First-principles data

According to r2SCAN+rVV10, a neutral Al-on-In antisite in Al<sub>4</sub>GaInSb<sub>6</sub> (Pm) (48-atom cell, chemical potentials of the pure elements) has a formation energy of -0.16 eV.

According to MACE-MPA-0 (machine-learned potential), a neutral Sr-on-Sb antisite in Au<sub>4</sub>SbSr (F-43m) (24-atom cell, chemical potentials of the pure elements) has a formation energy of -1.35 eV.

At the SevenNet-0 (machine-learned potential) level, the neutral Se vacancy (site 2 of 5) in Se<sub>5</sub>SnTe<sub>5</sub>Zr<sub>4</sub> (P3m1) (45-atom cell, chemical potentials of the pure elements) (remark: doubtful: it includes the strain energy of another functional's geometry) shows a formation energy of 2.26 eV.

According to PET-OMat-S (machine-learned potential), a neutral Te vacancy (site 2 of 3) in Mo4Se5Te3 (Pm) (24-atom cell, from the pure elements) (remark: doubtful: it includes the strain energy of another functional's geometry) has a formation energy of 2.30 eV.

According to HSE06, the neutral Te vacancy (VTe) (site 1 of 2) in Y4SiSbTe2 (P2/m, monoclinic) (vs. pure elements, 32 atoms/cell) (remark: doubtful: it includes the strain energy of another functional's geometry) has a formation energy of 4.17 eV.

At the HSE06 level, neutral interstitial P in Au<sub>4</sub>FrKP<sub>2</sub> (I-4m2) (32-atom cell, chemical potentials of the pure elements) (remark: doubtful: it includes the strain energy of another functional's geometry) shows a formation energy of 2.21 eV.

At the SCAN+rVV10 level, a neutral C interstitial in W5Mo7 (P2/m) (24-atom cell, W-rich) (remark: doubtful: it includes the strain energy of another functional's geometry) shows a formation energy of 1.67 eV.

At the SevenNet-0 (machine-learned potential) level, the neutral Sb vacancy (site 4 of 6) in AsIn<sub>7</sub>Sb<sub>6</sub> (R3m) (42-atom cell, chemical potentials of the pure elements) shows a formation energy of 1.42 eV.

According to MS-PBEl, the neutral Mo vacancy in CGaMnMo (P6<sub>3</sub>mc) (32-atom cell, chemical potentials of the pure elements) (remark: doubtful: it includes the strain energy of another functional's geometry) has a formation energy of 1.91 eV.

According to LDA, the neutral Lu vacancy in ClLuO<sub>4</sub>W (P-1) (42-atom cell, chemical potentials of the pure elements) (remark: doubtful: it includes the strain energy of another functional's geometry) has a formation energy of 13.19 eV.

According to LDA, the neutral Ge vacancy (site 2 of 2) in Ge<sub>3</sub>Si<sub>13</sub> (C2) (48-site supercell, μ_Ge at the Ge-rich limit) (remark: doubtful: it includes the strain energy of another functional's geometry) has a formation energy of 3.62 eV.

According to MACE-MPA-0 (machine-learned potential), a neutral Sn-on-Ge antisite (site 3 of 4) in GeSnTe<sub>2</sub> (Cm) (48-atom cell, chemical potentials of the pure elements) has a formation energy of -0.40 eV.

According to PET-OMAD-S (machine-learned potential), the neutral Cu vacancy in Ag<sub>7</sub>Cu (Cmmm) (32-site supercell, μ_Ag at the Ag-rich limit) has a formation energy of 0.99 eV.

According to PBEsol, the neutral Al vacancy in Al<sub>3</sub>CoNiPtZr<sub>3</sub> (P3) (27-atom cell, chemical potentials of the pure elements) has a formation energy of 2.98 eV.

According to LAK, neutral interstitial K in GeKLaSe<sub>4</sub> (P2<sub>1</sub>) (28-atom cell, chemical potentials of the pure elements) (remark: doubtful: it includes the strain energy of another functional's geometry) has a formation energy of 0.04 eV.

According to SevenNet-l3i5 (machine-learned potential), a neutral Cd-on-Hg antisite in Cd<sub>3</sub>HgS<sub>3</sub>Se (Amm2) (32-atom cell, chemical potentials of the pure elements) has a formation energy of -1.02 eV.

According to r2SCAN, a neutral Zn-on-La antisite (site 1 of 2) in Ag<sub>3</sub>La<sub>3</sub>Zn<sub>8</sub> (C2/m) (28-atom cell, chemical potentials of the pure elements) has a formation energy of 2.16 eV.

At the PBEsol level, a neutral Ta-on-In antisite in In<sub>2</sub>NbS<sub>6</sub>Ta<sub>2</sub> (C2) (33-atom cell, chemical potentials of the pure elements) shows a formation energy of 2.99 eV.

According to PBEsol, a neutral S vacancy (site 4 of 4) in In3GaS4 (Pm) (32-atom cell, from the pure elements) has a formation energy of 2.34 eV.

At the LDA level, the neutral H interstitial in CGa<sub>2</sub>NSc<sub>4</sub> (P-3m1) (32-atom cell, chemical potentials of the pure elements) (remark: doubtful: it includes the strain energy of another functional's geometry) shows a formation energy of -0.93 eV.

At the HSE06 level, a neutral Mg-on-Au antisite in AgAuBaMg (R3m) (32-atom cell, chemical potentials of the pure elements) (remark: doubtful: it includes the strain energy of another functional's geometry) shows a formation energy of 1.49 eV.

At the HSE06 level, a neutral Rh-on-Ge antisite (3-fold site) in Ca<sub>3</sub>Ge<sub>4</sub>Pt<sub>2</sub>Rh<sub>2</sub> (Immm) (33-atom cell, chemical potentials of the pure elements) (remark: doubtful: it includes the strain energy of another functional's geometry) shows a formation energy of 0.82 eV.

According to LDA, the neutral C interstitial in Mn<sub>7</sub>P<sub>4</sub> (P-6m2) (33-site supercell, μ_P at the P-rich limit) (remark: doubtful: it includes the strain energy of another functional's geometry) has a formation energy of 1.54 eV.

According to SG4, a neutral Al-on-Ga antisite in Zr6GaAl (P-6m2) (48-atom cell, from the pure elements) (remark: doubtful: it includes the strain energy of another functional's geometry) has a formation energy of 0.18 eV.

At the r2SCAN+rVV10 level, the neutral Pd vacancy in AlInNi<sub>2</sub>Pd<sub>2</sub>Ti<sub>2</sub> (P-4m2) (32-atom cell, chemical potentials of the pure elements) shows a formation energy of 1.54 eV.

At the r2SCAN level, a neutral Ti vacancy (next to 3 N) in Ti3GaCN (P-3m1) (48-atom cell, from the pure elements) shows a formation energy of 3.09 eV.

According to PET-OMAD-S (machine-learned potential), a neutral Sb-on-In antisite (site 6 of 6) in GaIn<sub>6</sub>P<sub>6</sub>Sb (Cm) (42-atom cell, chemical potentials of the pure elements) has a formation energy of 1.79 eV.

At the HSE06 level, the neutral F vacancy (VF) (next to 1 Cd) in CsK2CdF5 (Immm, orthorhombic) (vs. pure elements, 36 atoms/cell) (remark: doubtful: it includes the strain energy of another functional's geometry) shows a formation energy of 5.47 eV.

According to mBEEF, a neutral Al-on-Ni antisite in AlMgNiRu (F-43m) (32-atom cell, chemical potentials of the pure elements) (remark: doubtful: it includes the strain energy of another functional's geometry) has a formation energy of 0.31 eV.

According to r2SCAN+SOC, a neutral Ga-on-Ti antisite in GaTi<sub>3</sub> (Pm-3n) (32-site supercell, μ_Ga at the Ga-rich limit) has a formation energy of -0.48 eV.

According to HSE06, a neutral Ag-on-Pt antisite (4-fold site) in AgPt<sub>3</sub>Sn<sub>4</sub>Sr<sub>2</sub> (P-4m2) (30-atom cell, chemical potentials of the pure elements) (remark: doubtful: it includes the strain energy of another functional's geometry) has a formation energy of 1.01 eV.

According to r2SCAN, a neutral As vacancy (site 1 of 6) in InGa7P2As6 (P1) (32-atom cell, from the pure elements) has a formation energy of 2.93 eV.